Compound	System	Method	Remark	Segregation energy E_seg (zero: solute substituting in bulk MoSi₂, negative: bound) [eV]
C11b MoSi₂ with Mo substituted on Si sites at the (112)[11̄0] symmetric tilt grain boundary	substituting on the most open Si site, one antisite atom per 0.82 nm²	DFT (r2SCAN)	not checked against measurements	-1.03
Cl substituting for Si at the metastable form of the coincidence interface of tetragonal MoSi2(110) with O-terminated α-quartz SiO2(0001)	substituting for Si 0.4 Å from the interface plane, towards the SiO2, one solute atom per 1.59 nm², matched at 9:7 surface cells, rotated by 19°, SiO2 strained by 4.4% and 4%	DFT (r2SCAN)	not checked against measurements; an idealized interface, with no sites tried inside the SiO2; the partner has distorted; the clean interface may be only metastable; the host has moments that may be an artifact; the solute relaxes over 1 Å off that site	-4.49